DFT results

r2SCAN+rVV10 gives an m-ZrO₂ (1̄11) slab in vacuum (P21/c, 5 cation layers) (with 1 H2O taken up on each face per 44 Å² cell) (remark: not checked against measurements) an average bond distance in metal layer 1 counting inward from the surface (mean of top and bottom) of 2.154 Å, an average bond distance in metal layer 2 counting inward from the surface (mean of top and bottom) of 2.143 Å and an average bond distance in metal layer 3 counting inward from the surface (mean of top and bottom) of 2.142 Å.
r2SCAN+rVV10 predicts that a free-standing (011) film of 8 cation layers cut from polar orthorhombic (Pca21) HfO2 (polar axis c, at -1.5% biaxial strain, with 1 × (OH⁻ added on the positive face and H⁺ added on the negative face) per 36 Å² cell) (remark: not checked against measurements) has a mean nearest-neighbor cation–anion distance in cation layer 1 from the polarization's positive face of 2.068 Å, a mean nearest-neighbor cation–anion distance in cation layer 2 from the polarization's positive face of 2.112 Å, a mean nearest-neighbor cation–anion distance in cation layer 3 from the polarization's positive face of 2.124 Å, a mean nearest-neighbor cation–anion distance in cation layer 4 from the polarization's positive face of 2.121 Å, a mean nearest-neighbor cation–anion distance in cation layer 5 from the polarization's positive face of 2.121 Å and a mean nearest-neighbor cation–anion distance in cation layer 6 from the polarization's positive face of 2.121 Å.
r2SCAN+rVV10 predicts that a Pca2_1 Hf₀.₅Zr₀.₅O₂ (100) slab in vacuum (2 cation layers) (polar axis c, Hf and Zr in alternate planes, in-plane lattice relaxed, with areas as cut, bare, faces named by its polarization as cut) (remark: not checked against measurements; the film left that phase as it relaxed, and what it became depends on the search) has a mean nearest-neighbor cation–anion distance in cation layer 1 from the polarization's positive face of 2.049 Å and a mean nearest-neighbor cation–anion distance in cation layer 2 from the polarization's positive face of 2.049 Å.